| Formula | Symmetry | System | Functional | Result |
|---|---|---|---|---|
| Sc5CCl8 | C2/m, no. 12 | - | GGA-PBEsol | DOS within ~0.4 eV of E_F 0.343 states/eV per atom |
| ordered GeSb2S1.5Te2.5 | Cm, no. 8 | germanium-site aluminum (site 2 of 2), 1 in 6 | r²SCAN+rVV10 | energy of substitution -0.89 eV |